Simulation summary

With DFT (LDA), we obtain for Na2AgAsS4 in I-4 a volume of 22 Å³ per atom.